Computed values

With PBEsol, we obtain for Rb2Cu2ZrS4 (C2/m, No. 12) an E_form of -1.14 eV/atom.
With SCAN+rVV10, we obtain for V2TaNbO8 (Immm, No. 71) (remark: doubtful: it includes the strain energy of another functional's geometry) an E_form of -2.92 eV/atom.
With SOGGA, we obtain for LaIrRhO6 (P312, No. 149) (remark: not the ground state) an E_form of -1.52 eV/atom.
With PBEsol, we obtain for Co2Pt5Ni3 (C2/m) an E_form of -0.09 eV/atom.
With HSE06, we obtain for Ir2Co2NiAl5 (P2/m, No. 10) (remark: doubtful: it includes the strain energy of another functional's geometry) an E_form of -0.77 eV/atom.
With MACE-MPA-0 (machine-learned potential), we obtain for V8Au2AlSiB4 (Imm2, No. 44) an E_form of -0.25 eV/atom.
Calculations on Sc3As2S (P-3m1, No. 164) with WC (remark: doubtful: it includes the strain energy of another functional's geometry) yield an E_form of -1.64 eV/atom.
With r²SCAN-L, we obtain for TaSnSe2 (P-6m2, No. 187) (remark: doubtful: it includes the strain energy of another functional's geometry) an E_form of -0.64 eV/atom.